{"formula": "Zr₃MoRh₂ intermetallic", "sg": "P4/mmm, No. 123", "case": "Ti at the Zr position (14-fold site), 1 out of 12", "xc": "HISS", "mean density of states in a window of roughly ±0.4 eV centred on EF [states/eV per atom]": 0.440}
{"formula": "zirconium nickel phosphide (ZrNi₂P₂)", "sg": "I4/mmm, No. 139", "case": "Mo at the Zr position, 1 out of 5", "xc": "DFT (r2SCAN)", "mean density of states in a window of roughly ±0.4 eV centred on EF [states/eV per atom]": 0.393}
{"formula": "211 MAX phase vanadium aluminum carbide", "xc": "hybrid DFT (HSE06)", "mean density of states in a window of roughly ±0.4 eV centred on EF [states/eV per atom]": 0.421}
{"formula": "Pd₂In₃ intermetallic", "sg": "P3̄m1, No. 164", "case": "Li at the In position (6-fold site), 1 out of 18", "xc": "hybrid DFT (HSE06)", "remark": "doubtful", "mean density of states in a window of roughly ±0.4 eV centred on EF [states/eV per atom]": 0.237}
{"formula": "Nb2W2CN3", "sg": "P3m1", "case": "Ti substituting for Nb (site 1 of 4), 8.33% Ti", "xc": "DFT-PBEsol", "mean density of states in a window of roughly ±0.4 eV centred on EF [states/eV per atom]": 0.248}
{"formula": "TiAu9", "sg": "C2/m", "xc": "SG4", "mean density of states in a window of roughly ±0.4 eV centred on EF [states/eV per atom]": 0.463}
{"formula": "copper iodide (CuI₃)", "sg": "P1̄, No. 2", "case": "neutral interstitial O atom, supercell size: 32 atoms", "xc": "DFT-PBEsol", "mean density of states in a window of roughly ±0.4 eV centred on EF [states/eV per atom]": 0.517}
{"formula": "calcium platinum palladium silicide (Ca₂Pt₃PdSi₄)", "sg": "C222, No. 21", "case": "neutral Pd-on-Pt antisite (4-fold site), supercell size: 30 atoms", "xc": "DFT-PBEsol", "mean density of states in a window of roughly ±0.4 eV centred on EF [states/eV per atom]": 0.425}
{"formula": "Nb₄InSiC₂", "sg": "P6̄m2, No. 187", "case": "neutral Si vacancy, supercell size: 32 atoms", "xc": "DFT-PBEsol", "mean density of states in a window of roughly ±0.4 eV centred on EF [states/eV per atom]": 0.460}
{"formula": "magnesium iridium phosphide (MgIrP)", "sg": "P2₁/c, No. 14", "case": "Pt at the Ir position, 1 out of 8", "xc": "DFT (r2SCAN)", "mean density of states in a window of roughly ±0.4 eV centred on EF [states/eV per atom]": 0.210}
{"formula": "Sc₂Ir₅B₂Si", "sg": "P4/mbm, No. 127", "case": "neutral B vacancy, supercell size: 40 atoms", "xc": "DFT (r2SCAN)", "mean density of states in a window of roughly ±0.4 eV centred on EF [states/eV per atom]": 0.241}
{"formula": "palladium selenide (Pd₅Se₄)", "sg": "P2₁/c, No. 14", "case": "S at the Se position (site 1 of 2), 1 out of 16", "xc": "DFT (r2SCAN)", "mean density of states in a window of roughly ±0.4 eV centred on EF [states/eV per atom]": 0.434}
{"formula": "Au₄Li₂Pd intermetallic", "sg": "Immm, No. 71", "xc": "DFT (LDA)", "mean density of states in a window of roughly ±0.4 eV centred on EF [states/eV per atom]": 0.319}
{"formula": "tungsten digermanide", "sg": "I4/mmm, No. 139", "xc": "rVV10", "mean density of states in a window of roughly ±0.4 eV centred on EF [states/eV per atom]": 0.271}
{"formula": "Pd₃In₇ intermetallic", "sg": "Im3̄m, No. 229", "case": "Ga at the Pd position, 1 out of 12", "xc": "DFT-PBEsol", "mean density of states in a window of roughly ±0.4 eV centred on EF [states/eV per atom]": 0.239}
{"formula": "L12 Fe3Pt", "sg": "Pm-3m", "case": "Li substituting for Fe, 1 in 24", "xc": "hybrid DFT (HSE06)", "remark": "doubtful: the cells may differ in a second way, such as a distortion that only some of them made, so their differences needn't come from the stated change", "mean density of states in a window of roughly ±0.4 eV centred on EF [states/eV per atom]": 0.351, "spin polarisation in the vicinity of the Fermi level [%]": -48.35}
{"formula": "tantalum vanadium germanide (TaVGe)", "sg": "Pnma, No. 62", "xc": "MGGAC", "mean density of states in a window of roughly ±0.4 eV centred on EF [states/eV per atom]": 0.408}
{"formula": "calcium magnesium palladium antimonide (Ca₂MgPd₄Sb₃)", "sg": "P4̄m2, No. 115", "xc": "DFT-PBEsol", "mean density of states in a window of roughly ±0.4 eV centred on EF [states/eV per atom]": 0.462}
{"formula": "CaNb₆Sn₆ intermetallic", "sg": "P6/mmm, No. 191", "case": "Bi at the Sn position (site 2 of 3), 1 out of 18", "xc": "r2SCAN+rVV10", "mean density of states in a window of roughly ±0.4 eV centred on EF [states/eV per atom]": 0.456}
{"formula": "famatinite (Cu₃SbS₄)", "case": "Li at the Sb position, 1 out of 4", "xc": "vdW-DF3-opt2", "mean density of states in a window of roughly ±0.4 eV centred on EF [states/eV per atom]": 0.502}
{"formula": "hafnium molybdenum nitride (HfMoN)", "sg": "P4/nmm, No. 129", "case": "Zr at the Hf position, 25% Zr doping", "xc": "r2SCAN+SOC", "mean density of states in a window of roughly ±0.4 eV centred on EF [states/eV per atom]": 0.376}
{"formula": "ordered NpAs₀.₅P₀.₅", "sg": "P4/mmm, No. 123", "xc": "LDA (VWN)", "mean density of states in a window of roughly ±0.4 eV centred on EF [states/eV per atom]": 2.531, "spin polarisation in the vicinity of the Fermi level [%]": 85.81, "maximum local spin moment [μB]": 3.465}
{"formula": "Y₂PTe", "sg": "R3m, No. 160", "case": "S at the P position, 14.3% S doping", "xc": "DFT (LDA)", "mean density of states in a window of roughly ±0.4 eV centred on EF [states/eV per atom]": 0.437}
{"formula": "Sn₄Se₄S", "sg": "Cm, No. 8", "xc": "DFT-PBEsol", "mean density of states in a window of roughly ±0.4 eV centred on EF [states/eV per atom]": 0.435, "E_mix (ref. Sn₄S₅ and Sn₄Se₅, both I4/m) [meV atom⁻¹]": 3.503}